Calculated properties

formula	space group	functional	electron-phonon resistivity at 300 K [micro-ohm cm]
Ti3V3Al2C4	P-3m1, No. 164	DFT-r2SCAN	24.8